DFT results

When a neutral gold-on-platinum antisite defect (site 3 of 4) in tetragonal Rh-Pt-Au compound Rh2Pt9Au (space group P4/mmm, No. 123) (relative to the pure elements, supercell of 24 atoms) is calculated with DFT (r2SCAN), the formation enthalpy is 0.4 eV. We ran DFT-PBEsol on orthorhombic Ce-Y-Cd compound CeY2Cd9 (space group Immm, No. 71) and found that its DOS within ~0.4 eV of EF is 1.042 states/eV per atom, its near-EF spin polarization is 49.52 %, its largest atomic spin magnetic moment is 0.759 μB and its CeCd3–YCd3 mixing energy (Fm-3m endmembers as reference) is 7.010 meV per atom. When a neutral Nb vacancy in Ta3NbC2N2 (space group P-6m2) (32-atom cell) is calculated with DFT (r2SCAN), the mean outward NN displacement Δr around the defect is 0.128 Å and the largest displacement of a host atom is 0.150 Å. When a (101) slab of tetragonal Ti-V compound TiV3 (space group P4/nmm, No. 129) (8.7 Å thick layer) is calculated with DFT (r2SCAN), the surface energy per unit area is 2.5 J/m².